{"formula": "Mn₂Ni₃Rh₃", "sg": "Pmmm, no. 47", "xc": "r2SCAN", "slope of ln(magnetic moment) vs. ln(volume)": 0.83, "inverse volume compressibility [GPa]": 195}
{"formula": "Co₂PS₃", "sg": "P2₁, no. 4", "xc": "r2SCAN", "slope of ln(magnetic moment) vs. ln(volume)": 1.05, "inverse volume compressibility [GPa]": 134}
{"formula": "Cu₂VO₃(PO₄)", "sg": "Cm, no. 8", "xc": "r2SCAN", "slope of ln(magnetic moment) vs. ln(volume)": 0.00, "inverse volume compressibility [GPa]": 49.0}
{"formula": "CrMn₄Ru", "sg": "C2, no. 5", "xc": "r2SCAN", "slope of ln(magnetic moment) vs. ln(volume)": 0.96, "inverse volume compressibility [GPa]": 98.9}
{"formula": "Fe₃Ni", "sg": "P4/mmm, no. 123", "xc": "r2SCAN", "slope of ln(magnetic moment) vs. ln(volume)": 0.49, "inverse volume compressibility [GPa]": 182}
{"formula": "Sm₂RuGe₂", "sg": "C2/m, no. 12", "xc": "r2SCAN", "remark": "4f moments left out", "slope of ln(magnetic moment) vs. ln(volume)": -1.90, "inverse volume compressibility [GPa]": 92.8}
{"formula": "La₄CuIn₃", "sg": "P4/mmm, no. 123", "xc": "r2SCAN", "slope of ln(magnetic moment) vs. ln(volume)": 3.92, "inverse volume compressibility [GPa]": 49.9}
{"formula": "Ti2PdAu", "sg": "P4/mmm", "xc": "r2SCAN", "slope of ln(magnetic moment) vs. ln(volume)": 0.89, "inverse volume compressibility [GPa]": 153}
{"formula": "Cr23C6-type Fe₂₃B₆", "xc": "r2SCAN", "slope of ln(magnetic moment) vs. ln(volume)": 0.75, "inverse volume compressibility [GPa]": 187}
{"formula": "Hf₂FeSi₂", "sg": "C2/m, no. 12", "xc": "r2SCAN", "slope of ln(magnetic moment) vs. ln(volume)": 4.34, "inverse volume compressibility [GPa]": 154}
{"formula": "TaMo2Te4Se2", "sg": "R3m", "xc": "r2SCAN+rVV10", "slope of ln(magnetic moment) vs. ln(volume)": 1.26, "inverse volume compressibility [GPa]": 33.6}
{"formula": "TbCoSn₂", "sg": "P1̄, no. 2", "xc": "r2SCAN", "remark": "4f moments left out", "slope of ln(magnetic moment) vs. ln(volume)": 2.26, "inverse volume compressibility [GPa]": 78.8}